First-principles data

* NiSi (Pnma), MnP-type phase, lattice parameters b < a < c, shear deformation in the (001)[010] system with relaxation of the other stresses: r2SCAN bond length d of the most stretched Ni–Ni pair at a shear strain of 10.5% 2.995 angstrom, bond length d of the most stretched Ni–Ni pair at a shear strain of 10.9% 3.021 angstrom, bond length d of the most stretched Ni–Ni pair at a shear strain of 11.4% 3.051 angstrom, bond length d of the most stretched Ni–Ni pair at a shear strain of 12.2% 3.118 angstrom, bond length d of the most stretched Ni–Ni pair at a shear strain of 14% 3.190 angstrom